First-principles data

HSE predicts that ScTi (P-3m1) (4 + 4 superlattice) has a net spin moment of 0.3 μ_B/atom.
rev-vdW-DF2+SOC predicts that intermetallic CrRh₂Sn (I4/mmm) (+2% strain applied along the [110] axis) has an average DOS within approximately ±0.4 eV of the Fermi level of 0.669 states/eV per atom, a largest single-site spin moment (m_max) of 2.861 μ_B and a largest absolute orbital contribution to an atom's magnetic moment of 0.023 μ_B.
LAK gives strontium tin selenide (SrSn₄Se₅) (Immm) (-2% strain applied along the [010] axis) a calculated minimum direct band gap of 0.494 eV.
r²SCAN predicts that intermetallic CuAl (Pm-3m) (biaxial ε_∥ = +0.8%, (001) plane) (remark: doubtful: the k-mesh, or the interpolation on it, may be too coarse; without LO-TO splitting) has a highest phonon wavenumber at q = 0 (without LO–TO splitting) of 269 cm⁻¹.
GGA-PBEsol predicts that zirconium iron nickel silicide (ZrFeNiSi₂) (I-4m2) has a C33 of 329.6 GPa, a C44 of 115.5 GPa, a Poisson's ratio (Voigt–Reuss–Hill average) of 0.263, a longitudinal wave speed c_L in a polycrystal of 7.209 km/s, a S-wave velocity of the polycrystalline material of 4.085 km/s and a Debye temperature (elastic) of 570.5 K.
DFT-LDA predicts that strontium copper germanide (SrCuGe) (P6₃/mmc) (biaxial ε_∥ = -0.8%, (11-20) plane) has an average DOS within approximately ±0.2 eV of the Fermi level of 0.816 states/eV per atom, a total energy per atom referenced to zero strain of 0.855 meV/atom and an average in-plane stress (tensile positive) of -0.642 GPa.
MACE-MPA-0 (machine-learned potential) predicts that cesium niobate (P4mm) (remark: without LO-TO splitting) has a highest phonon wavenumber at q = 0 (without LO–TO splitting) of 812 cm⁻¹.
r2SCAN+SOC gives intermetallic Fe₅Ni (P4/mmm) (remark: not the ground state) an average DOS within approximately ±0.2 eV of the Fermi level of 0.698 states/eV per atom, a largest single-site spin moment (m_max) of 2.822 μ_B and a largest absolute orbital contribution to an atom's magnetic moment of 0.042 μ_B.